Simulation summary

Within r2SCAN, Ga vacancy point defect near the junction of GaN(0001) and Al₀.₂₅Ga₀.₇₅N lattice-coherent with it in the plane (1.6 Å into the Al0.25Ga0.75N from interface 1, the Ga face, (0001), of GaN against Al0.25Ga0.75N, at a site bonded to 4 N, Fermi level at the VBM of GaN, against α-Ga) (remark: one site in one model; not checked against measurements) is found to have a defect formation energy in charge state 0 of 7.41 eV, a defect formation energy in charge state -1 of 8.33 eV, a defect formation energy in charge state -2 of 9.61 eV and a defect formation energy in charge state -3 of 11.35 eV.
Within rev-vdW-DF2, SiH₂I adsorbed on Si-terminated MnP-type RhSi(011) (axes b < a < c) precovered with 8.8 Cl per nm² (lateral cell area: 1.58 nm²) (remark: this method missed its lab check on clean surfaces) is found to have a formation energy taking SiH₄(g), HI(g) and H₂(g) as reference states of -2.02 eV and an adsorption energy penalty vs. the clean surface (positive = weaker binding) of 0.30 eV.
Within RPBE//rev-vdW-DF2, CH₂ adsorbed on (100)-oriented, Co/Si-terminated CoSi after prior adsorption of 6.8 CH₃ per nm² (lateral cell area: 1.17 nm²) (remark: the same calculation in rev-vdW-DF2 missed its lab check on clean surfaces; the layer rearranges into a higher form than its reference, and a lower one may exist) is found to have a formation energy with CH₄(g) and H₂(g) as reference states of 2.07 eV and an adsorption energy penalty vs. the clean surface (positive = weaker binding) of 0.86 eV.
SiCl₂SiCl₃ on the Si/Ti-terminated C54 TiSi₂(131) surface (a < b < c setting) was studied in optB88-vdW//rev-vdW-DF2 (remark: the same calculation in rev-vdW-DF2 missed its lab check; some starts fell apart, so it may be short-lived), where its formation energy taking HCl(g), SiH₄(g) and H₂(g) as reference states equals -6.70 eV.
Al(dmap)I adsorbed on Al/Cu-terminated η2-CuAl(001) (axes b < c < a) (dmap: 1-dimethylamino-2-propoxide) was studied in optB88-vdW//rev-vdW-DF2 (remark: the same calculation in rev-vdW-DF2 missed its lab check), where its formation energy relative to Al(s), CH₄(g), H₂O(g), NH₃(g), HI(g) and H₂(g) equals -0.36 eV.
Within HISS, arsenic vacancy near the HfO₂/GaAs(110) interface (3.1 Å into the GaAs from interface 1, the upper (110) face of GaAs against HfO2, at a site bonded to 4 Ga, Fermi level at the VBM of GaAs, against grey As) (remark: one site in one model; the defect moves or rebonds away from this site; not converged with the cell's size; not checked against measurements) is found to have a defect formation energy in charge state -3 of 6.16 eV.
Al(CH3CH(CH2)CH3)(acac) adsorbed on Al/Ru-terminated RuAl(110) (acac: acetylacetonate) was studied in rev-vdW-DF2 (remark: this method missed its lab check), where its formation energy taking Al(s), CH₄(g), H₂O(g) and H₂(g) as the reference states equals 3.64 eV.
Within optB88-vdW//rev-vdW-DF2, Ir(cyclo[CH2CH2CHCHCH2CHCHCH])(MeCp) adsorbed on Ir(100) (remark: the same calculation in rev-vdW-DF2 missed its lab check; an adsorbate's ring lies on the surface, and has nearly left its metal; close to its periodic image, so may depend on the cell's size) is found to have a ΔEf (vs. Ir(s), CH₄(g), H₂(g)) of 10.52 eV.